With r2SCAN+rVV10, we obtain for one Cl2 molecule on free-standing monolayer h-BN with a triangular nine-atom hole (six B and three N) whose 9 rim atoms each carry one H (in the physisorbed state) a Cl-Cl bond length in the molecule of 2.047 Å, a max. atomic displacement (sheet) of 0.57 Å and a total magnetization of 0.00 μB.